Compound	Space group	Case	Functional	Result
Nb2CN	P3m1, No. 156	-	PBEsol	lattice constant a 3.264 Å; lattice constant c 5.784 Å; density 6.593 g/cm³; mean distance to the nearest neighbour 2.018 Å; shortest distance between two atoms 2.015 Å
NiO	R-3m, No. 166	substitutional Cr on the Ni site (CrNi), on 1 of 14 sublattice sites	PBEsol	lattice constant a 2.923 Å; lattice constant c 7.144 Å; mean distance from the doped site to its 6 nearest neighbours 2.007 Å; change in volume per atom 0.827 %